Formula, Space group, Case, Functional, Heat of formation [eV/atom]
Co2Fe0.5Hf0.5Al, Fm-3m, substitutionally disordered alloy, r²SCAN, -0.43